Computed values

Q: What does rev-vdW-DF2 give for an ordered monolayer of the thiol C6H6S (R-SH → RS* + ½ H2, R = phenyl) on bare Al(111) substrate (grafting density 4.15 molecules/nm², 2 per simulation cell) (remark: this kind of calculation missed its lab check; such changes were mostly too negative; a thicker slab binds a little more weakly)?
A: The change in work function on coating is -0.65 eV.

Task: estimate the r²SCAN molecular dynamics result for the recoil ejection of GeF2 from the surface of initially bare Ge(100), with buckled dimers (p(2×2)), then modified (added HF: 6.3 per nm²) (kick along the outward normal to the group GeF2 as a whole, which has 2 Ge-Ge bonds to the surface and whose Ge lies 3.38 Å below the highest atom, 1.28 nm² cell at 0 K, one trajectory after a recoil of 3.928 eV).
Answer: gain in potential energy (at 391.3 fs) 2.82 eV, gain in potential energy (at 470.8 fs) 2.84 eV and gain in potential energy (at 557.8 fs) 2.90 eV